* interstitial O in amorphous InGaZnO4: HISS (remark: a learned potential made the glass; not checked against measurements, and a related check on crystals missed) standard deviation over sites of the transition level (0/-2) 0.24 eV, standard deviation over sites of the transition level above valence band (0/-2) 0.29 eV